Formula, Symmetry, Theory, Remark, Enthalpy of formation [eV per atom], measured
α-Ta₂C, P3̄m1, DFT (PBEsol), -, -0.66, formation enthalpy = -48.5 kcal/mol (298 K)
monoclinic InGa₃Sb₄, Pm, DFT (PBE), -, -0.13, -
rhombohedral Ni₂Sb₂S₃Se₃, R3, optB88-vdW, -, -0.23, -
trigonal Pb₃Ge₅, P3m1, SCAN, doubtful: it includes the strain energy of another functional's geometry, 0.22, -
tetragonal CdAlTlTe₄, I4̄, DFT (r2SCAN), -, -0.43, -
monoclinic Eu₂Pt₂In, C2/c, PBE+U, -, -0.84, -
trigonal CaLa₂Zr, P3̄m1, DFT (r2SCAN), doubtful: it includes the strain energy of another functional's geometry, 0.17, -
TaV4Si3, I4/mcm, revTPSS, -, -0.58, -
tetragonal LiGaTe₂, P4/mmm, MACE-MPA-0 (machine-learned potential), -, -0.31, -
CaLaTi2O6, Fm-3m, BLYP, doubtful: it includes the strain energy of another functional's geometry, -3.47, -
orthorhombic Be₂Cr₂Co, Pnnm, DFT (PBE), -, 0.01, -
Ge3Si7, Cm, SevenNet-0 (machine-learned potential), -, -0.01, -
monoclinic ZrTiN₂, C2/m, DFT (PBEsol), -, -1.90, -
tetragonal CoPtCu, I4mm, DFT (PBEsol), doubtful: it includes the strain energy of another functional's geometry, 0.02, -
monoclinic Ga₂Sb₂SeTe₅, Pm, MACE-MPA-0 (machine-learned potential), doubtful: it includes the strain energy of another functional's geometry, -0.20, -
La2GeSiO7, Cm, revPBE, doubtful: it includes the strain energy of another functional's geometry, -2.75, -
monoclinic B₅AlP₄As₂, Cm, DFT (PBEsol), -, -0.18, -
tetragonal YScN₂, P4/mmm, DFT-LDA, -, -2.20, -
hexagonal TaNbC₂, P6̄m2, PET-OMAD-S (machine-learned potential), -, -0.59, -
K3B2Ta2NbO12, Amm2, DFT (PBEsol), -, -2.69, -
orthorhombic YScGaN₃, Imm2, DFT (r2SCAN), -, -1.35, -
ZnPbAl, P4mm, DFT (PBE), -, 0.22, -
hexagonal SrTiZn₆Ge₃, P6̄, DFT (PBE), doubtful: it includes the strain energy of another functional's geometry, -0.16, -
CuAl2-type Zr₂Rh, -, revTPSS, -, -0.54, -
tetragonal GaAlO₃, I4/mcm, DFT (PBE), -, -2.00, -
monoclinic SnGeTe₂, Cm, rSCAN, -, -0.14, -
tetragonal Sn₂NS, P4/mmm, DFT (PBEsol), -, 0.31, -
trigonal Pb₄SiC₃, P3m1, DFT-LDA, doubtful: it includes the strain energy of another functional's geometry, 1.30, -
tetragonal BaSnZr₂O₆, P4/mmm, DFT (PBE), doubtful: it includes the strain energy of another functional's geometry, -2.79, -
cubic WMn, Pm3̄m, MACE-MPA-0 (machine-learned potential), -, 0.10, -
tetragonal Au₅HBr₄, I4/mmm, DFT-LDA, doubtful: it includes the strain energy of another functional's geometry, -0.07, -
CdZn3S2Te2, Cmm2, DFT (PBEsol), -, -0.51, -